DFT results

clean rutile TiO2(110) slab, ordered monolayer of the alcohol C12H26O (R-OH → RO* + H*, R = dodecyl, H* on a surface anion), 5.23 molecules per nm², 2 per cell; BEEF-vdW on rev-vdW-DF2 geometries (remark: this kind of calculation missed its lab check; sensitive to the slab's thickness; such changes were mostly too negative; not every molecule is bonded to the surface; protons moved, so the layer isn't quite the equation's product); work function shift ΔΦ on coating (vacuum-level step, excluding band bending): -1.61 eV
hydroxyl-covered m-HfO2(001) bearing 7.6 bridging OH/nm², ordered monolayer of the aminosilane C16H37NSi (O-H* + R-SiMe2(NMe2) → O-SiMe2R* + HNMe2, R = dodecyl), 2.53 molecules per nm², 2 per cell; optB88-vdW on rev-vdW-DF2 geometries (remark: this kind of calculation missed its lab check; such changes were mostly too negative); work function shift ΔΦ on coating (vacuum-level step, excluding band bending): -0.34 eV
clean rutile GeO2(110) slab, ordered monolayer of the amine C8H19N (R-NH2 → RNH2*, R = octyl), 2.8 molecules per nm², 1 per cell; optB88-vdW on rev-vdW-DF2 geometries (remark: this kind of calculation missed its lab check; sensitive to the slab's thickness; such changes were mostly too negative); work function shift ΔΦ on coating (vacuum-level step, excluding band bending): -2.78 eV
SiO2(0001) (α-quartz, 9.7 geminal SiOH/nm²), ordered monolayer of the aminosilane C11H19NSi (O-H* + R-SiMe2(NMe2) → O-SiMe2R* + HNMe2, R = benzyl), 2.44 molecules per nm², 2 per cell; BEEF-vdW on rev-vdW-DF2 geometries (remark: this kind of calculation missed its lab check; such changes were mostly too negative); work function shift ΔΦ on coating (vacuum-level step, excluding band bending): -0.70 eV
pristine (110) facet of Nb, ordered monolayer of the thiol C10H5F17S (R-SH → RS* + ½ H2, R = 1H,1H,2H,2H-perfluorodecyl), 2.61 molecules per nm², 1 per cell; r2SCAN+rVV10 on rev-vdW-DF2 geometries (remark: this kind of calculation missed its lab check; such changes were mostly too negative); overlayer-induced change in work function ΔW: -1.07 eV
bare (110) surface of RuAl, ordered monolayer of the thiol C6HF5S (R-SH → RS* + ½ H2, R = pentafluorophenyl), 3.19 molecules per nm², 2 per cell; optB88-vdW on rev-vdW-DF2 geometries (remark: this kind of calculation missed its lab check; r2SCAN+rVV10's magnetism here may be an artefact; such changes were mostly too negative; noisy by about 0.05 eV); overlayer-induced change in work function ΔW: 0.31 eV
pristine (111) facet of Rh, ordered monolayer of the carboxylic acid C5H10O2 (R-COOH → RCOO* + ½ H2, R = butyl), 4.02 molecules per nm², 1 per cell; rev-vdW-DF2 (remark: this kind of calculation missed its lab check; such changes were mostly too negative); overlayer-induced change in work function ΔW: -1.57 eV
pristine (110) facet of W, ordered monolayer of the thiol C18H38S (R-SH → RS* + ½ H2, R = octadecyl), 4.72 molecules per nm², 1 per cell; BEEF-vdW on rev-vdW-DF2 geometries (remark: this kind of calculation missed its lab check; such changes were mostly too negative); overlayer-induced change in work function ΔW: -2.05 eV
clean wurtzite ZnO(10-10), ordered monolayer of the alcohol C18H38O (R-OH → RO* + H*, R = octadecyl, H* on a surface anion), 4.47 molecules per nm², 3 per cell; rev-vdW-DF2 (remark: this kind of calculation missed its lab check; such changes were mostly too negative; protons moved, so the layer isn't quite the equation's product); work function shift ΔΦ on coating (vacuum-level step, excluding band bending): -0.98 eV
Si(111), with one OH on each top Si atom, ordered monolayer of the aminosilane C14H16F17NSi (O-H* + R-SiMe2(NMe2) → O-SiMe2R* + HNMe2, R = 1H,1H,2H,2H-perfluorodecyl), 2.23 molecules per nm², 2 per cell; rev-vdW-DF2 (remark: this kind of calculation missed its lab check; such changes were mostly too negative); work function shift ΔΦ on coating (vacuum-level step, excluding band bending): 0.49 eV
bare (10-10) surface of GaN, ordered monolayer of the phosphonic acid C8H19O3P (R-PO(OH)2 → RPO3H* + H*, R = octyl, H* on a surface anion), 4.06 molecules per nm², 2 per cell; BEEF-vdW on rev-vdW-DF2 geometries (remark: this kind of calculation missed its lab check; such changes were mostly too negative; protons moved, so the layer isn't quite the equation's product); work function shift ΔΦ on coating (vacuum-level step, excluding band bending): 0.62 eV
pristine (110) facet of Cu, ordered monolayer of the thiol C10H5F17S (R-SH → RS* + ½ H2, R = 1H,1H,2H,2H-perfluorodecyl), 3.19 molecules per nm², 2 per cell; BEEF-vdW on rev-vdW-DF2 geometries (remark: this kind of calculation missed its lab check; without the metal adatoms that real thiolates bind; such changes were mostly too negative; a thicker slab binds a little more weakly); overlayer-induced change in work function ΔW: 0.83 eV
pristine (111) facet of Au, ordered monolayer of the alcohol C8H18O (R-OH → RO* + ½ H2, R = octyl), 4.58 molecules per nm², 1 per cell; optB88-vdW on rev-vdW-DF2 geometries (remark: this kind of calculation missed its lab check; such changes were mostly too negative; noisy by about 0.05 eV; without the herringbone reconstruction); overlayer-induced change in work function ΔW: -0.78 eV
bare tetragonal SrTiO3(001), TiO2-ended, ordered monolayer of the carboxylic acid C7H6O2 (R-COOH → RCOO* + H*, R = phenyl, H* on a surface anion), 2.2 molecules per nm², 2 per cell; r2SCAN+rVV10 on rev-vdW-DF2 geometries (remark: this kind of calculation missed its lab check; such changes were mostly too negative); work function shift ΔΦ on coating (vacuum-level step, excluding band bending): -1.14 eV
pristine (0001) facet of Ti, ordered monolayer of the carboxylic acid C9H18O2 (R-COOH → RCOO* + ½ H2, R = octyl), 5.39 molecules per nm², 2 per cell; rev-vdW-DF2 (remark: this kind of calculation missed its lab check; r2SCAN+rVV10's magnetism here may be an artefact; such changes were mostly too negative; a carboxylate has bent over, and binds through its carbon too; without spin, though the layer may be magnetic); overlayer-induced change in work function ΔW: -1.41 eV
bare monoclinic ZrO2(-111), ordered monolayer of the phosphonic acid C11H26NO3P (R-PO(OH)2 → RPO3H* + H*, R = 11-aminoundecyl, H* on a surface anion), 2.25 molecules per nm², 1 per cell; r2SCAN+rVV10 on rev-vdW-DF2 geometries (remark: this kind of calculation missed its lab check; such changes were mostly too negative; protons moved, so the layer isn't quite the equation's product); work function shift ΔΦ on coating (vacuum-level step, excluding band bending): -1.44 eV
pristine (111) facet of Ni, ordered monolayer of the sulfonic acid C4H10O3S (R-SO3H → RSO3* + ½ H2, R = butyl), 4.81 molecules per nm², 1 per cell; r2SCAN+rVV10 on rev-vdW-DF2 geometries (remark: this kind of calculation missed its lab check; such changes were mostly too negative); overlayer-induced change in work function ΔW: -0.51 eV
pristine (0001) facet of Co, ordered monolayer of the thiol C11H22S (R-SH → RS* + ½ H2, R = undec-10-enyl), 3.81 molecules per nm², 1 per cell; r2SCAN+rVV10 on rev-vdW-DF2 geometries (remark: this kind of calculation missed its lab check; such changes were mostly too negative); overlayer-induced change in work function ΔW: -1.74 eV
pristine (111) facet of Ag, ordered monolayer of the phosphonic acid C6H2F5O3P (R-PO(OH)2 → RPO3H* + ½ H2, R = pentafluorophenyl), 2.78 molecules per nm², 1 per cell; BEEF-vdW on rev-vdW-DF2 geometries (remark: this kind of calculation missed its lab check; such changes were mostly too negative); overlayer-induced change in work function ΔW: 0.91 eV
pristine (111) facet of Ir, ordered monolayer of the carboxylic acid C11H5F17O2 (R-COOH → RCOO* + ½ H2, R = 1H,1H,2H,2H-perfluorodecyl), 2.24 molecules per nm², 1 per cell; BEEF-vdW on rev-vdW-DF2 geometries (remark: this kind of calculation missed its lab check; such changes were mostly too negative); overlayer-induced change in work function ΔW: -0.91 eV
bare Ta(110), ordered monolayer of the phosphonic acid C2H7O3P (R-PO(OH)2 → RPO3H* + ½ H2, R = ethyl), 4.35 molecules per nm², 1 per cell; BEEF-vdW on rev-vdW-DF2 geometries (remark: this kind of calculation missed its lab check; such changes were mostly too negative); overlayer-induced change in work function ΔW: -2.48 eV
bare Al(111), ordered monolayer of the amine C12H27N (R-NH2 → RNH2*, R = dodecyl), 3.63 molecules per nm², 1 per cell; rev-vdW-DF2 (remark: this kind of calculation missed its lab check; such changes were mostly too negative; a thicker slab binds a little more weakly); overlayer-induced change in work function ΔW: -2.37 eV
clean rutile SnO2(110) slab, ordered monolayer of the thiol C7H8S (R-SH → RS* + H*, R = benzyl, H* on a surface anion), 4.66 molecules per nm², 2 per cell; optB88-vdW on rev-vdW-DF2 geometries (remark: this kind of calculation missed its lab check; sensitive to the slab's thickness; such changes were mostly too negative; may be far off, as the layer closes the slab's gap); work function shift ΔΦ on coating (vacuum-level step, excluding band bending): -2.75 eV
bare RuO2(110), ordered monolayer of the sulfonic acid C4H10O3S (R-SO3H → RSO3* + H*, R = butyl, H* on a surface anion), 5.1 molecules per nm², 2 per cell; r2SCAN+rVV10 on rev-vdW-DF2 geometries (remark: this kind of calculation missed its lab check; r2SCAN+rVV10's magnetism here may be an artefact; such changes were mostly too negative; not every molecule is bonded to the surface; without spin, though the layer may be magnetic); overlayer-induced change in work function ΔW: 0.54 eV